DFT results

compound  symmetry  case  theory  remark  result
C15 ScIr2  Fd-3m  Nb substituting for Sc, 1 in 8  MS2  doubtful: the average over energy may be far from the value at the Fermi level itself, and can even change the other way  density of states within about 0.4 eV of the Fermi level 0.834 states/eV per atom
rock-salt CrN  Fm-3m  Na substituting for Cr, 1 in 16  HSE06  not the ground state  density of states within about 0.4 eV of the Fermi level 0.192 states/eV per atom; spin polarisation near the Fermi level 99.72 %; largest spin moment on one atom 2.646 μB
monoclinic Nb4IrPd3Si4  Pm  neutral vacancy on the Si sublattice (V_Si) (site 4 of 4), 24-atom cell  r2SCAN+SOC  -  density of states within about 0.4 eV of the Fermi level 0.501 states/eV per atom
Hf8Al2C3N3  P-3m1  -  MGGAC  -  density of states within about 0.4 eV of the Fermi level 0.241 states/eV per atom
trigonal Mg3Sc9O2  P-3m1  Ni incorporated on the Mg sublattice (Ni_Mg) (site 1 of 2), 1 in 6  BEEF-vdW  -  density of states within about 0.4 eV of the Fermi level 1.051 states/eV per atom
orthorhombic Co4Al3Ge  Pmmm  Mn incorporated on the Co sublattice (Mn_Co) (next to 8 Al), 1 in 16  PBEsol  -  density of states within about 0.4 eV of the Fermi level 0.568 states/eV per atom; spin polarisation near the Fermi level 13.40 %; net spin moment of the cell 3.215 μB; largest spin moment on one atom 0.388 μB
trigonal Sc3CoAl3Sn2  P31m  -  r2SCAN+rVV10  -  density of states within about 0.4 eV of the Fermi level 0.410 states/eV per atom
TaSn2Pt2Se10  P-3m1  neutral Ta-on-Pt antisite, 45-atom cell  rev-vdW-DF2  -  density of states within about 0.4 eV of the Fermi level 0.278 states/eV per atom
rhombohedral Ti2CGe  R-3m  neutral interstitial C (C_i), 28-atom cell  rMS-RPBEl  -  density of states within about 0.4 eV of the Fermi level 0.497 states/eV per atom
monoclinic Hf4Ti2Al3C3  C2/c  neutral vacancy on the Al sublattice (V_Al) (site 2 of 2), 24-atom cell  LDA  -  density of states within about 0.4 eV of the Fermi level 0.492 states/eV per atom
tetragonal Sr3HfNb2O9  P4/mmm  -  r2SCAN  -  density of states within about 0.4 eV of the Fermi level 0.174 states/eV per atom
HfTi3C2  P-3m1  neutral C vacancy (next to 2 Hf and 4 Ti), 36-atom cell  r2SCAN  -  density of states within about 0.4 eV of the Fermi level 0.789 states/eV per atom
cubic Nb3In  Pm-3n  Au incorporated on the In sublattice (Au_In), 6.25% Au  r2SCAN  -  density of states within about 0.4 eV of the Fermi level 1.193 states/eV per atom
rhombohedral Ti4NbCN4  R-3m  neutral vacancy on the Ti sublattice (V_Ti) (next to 3 C and 3 N), 40-atom cell  r2SCAN+SOC  -  density of states within about 0.4 eV of the Fermi level 0.330 states/eV per atom
Co4NiCu  R3  neutral Cu vacancy, 24-atom cell  PBEsol  -  density of states within about 0.4 eV of the Fermi level 1.081 states/eV per atom; spin polarisation near the Fermi level -64.33 %; net spin moment of the cell 29.03 μB; largest spin moment on one atom 1.736 μB
tetragonal RhSn2  I4/mcm  Ni incorporated on the Sn sublattice (Ni_Sn), 1 in 16  PBEsol  -  density of states within about 0.4 eV of the Fermi level 0.483 states/eV per atom
tetragonal Zr5GaCd2  I4/mcm  -  r2SCAN  -  density of states within about 0.4 eV of the Fermi level 1.144 states/eV per atom
trigonal La3CoGa3Ge2  P31m  -  HSE06  -  density of states within about 0.4 eV of the Fermi level 0.339 states/eV per atom; spin polarisation near the Fermi level 13.27 %; largest spin moment on one atom 1.660 μB
tetragonal ScPd14Ag  P4/mmm  -  PBEsol  -  density of states within about 0.4 eV of the Fermi level 1.213 states/eV per atom
Nb2W3Mo6  C2/m  -  PBEsol  -  density of states within about 0.4 eV of the Fermi level 0.540 states/eV per atom
tetragonal W2Rh9Zn  P4/mmm  Co incorporated on the Rh sublattice (Co_Rh) (site 4 of 4), 5.56% Co  r2SCAN+SOC  -  density of states within about 0.4 eV of the Fermi level 0.753 states/eV per atom
orthorhombic ZrNiInSe3  Cmcm  Mn incorporated on the Ni sublattice (Mn_Ni), 1 in 6  PBEsol  -  density of states within about 0.4 eV of the Fermi level 0.458 states/eV per atom; spin polarisation near the Fermi level 8.76 %; net spin moment of the cell 3.285 μB; largest spin moment on one atom 3.367 μB
cubic CaAu7  Fm-3m  neutral vacancy on the Au sublattice (V_Au) (next to 12 Au), 32-atom cell  PBEsol+SOC  -  density of states within about 0.4 eV of the Fermi level 0.356 states/eV per atom
NbMoAs4  P2/m  -  PBEsol  -  density of states within about 0.4 eV of the Fermi level 0.362 states/eV per atom